Crystal & Case & Functional & Remark & R(Si-Si) in the transition-state geometry, new bond [Å] & TS distance between the Cl and Si atoms that become bonded [Å] & R(Si-Cl) in the transition-state geometry, bond broken [Å] & Lower bound on ν‡ (imaginary mode, absolute value) [1/cm] \\
\hline
clean Si(001)-2×1 with +3.0% in-plane biaxial strain & reaction SiH2Cl2(g) → SiH2Cl* + Cl* (dissociative adsorption; the two halves go to facing atoms of two dimer rows) at whichever two nearby dimer atoms give the lowest path (bare Si and bare Si), slab model with a 2.51 nm² lateral cell & r2SCAN+rVV10 & a bare dimer is flat rather than buckled in some state; on this stretched face a flat dimer may be lower & 3.28 & 2.88 & 2.10 & 72 \\